Simulation summary

When an O atom (bonded to 3 Ga; to 1 In and 3 Ga without the defect; 2.79 Å from the defect) at an O vacancy (charge +2; the missing O was bonded to 1 In, 1 Ga and 1 Zn; nearest metals Ga at 2.3 Å, In at 2.5 Å, Zn at 2.7 Å, Ga at 2.7 Å and Ga at 3.2 Å) in InGaZnO4 with an amorphous structure is calculated with r2SCAN (remark: such values missed their lab check; a learned potential made the glass), the C_Q(¹⁷O) is 3.77 MHz and the quadrupolar asymmetry is 0.62.